Computed values

r²SCAN gives Cs2Ni2O3F2 in No. 12 a highest spin magnetic moment among all atomic sites of 1.800 μB.
PBE+D3(BJ) predicts that CrF2 in P21/c has a highest spin magnetic moment among all atomic sites of 3.057 μB. Experiment gives CrF2 (P21/c) an ordered moment of 3.96 μB (for Cr, 4.2 K).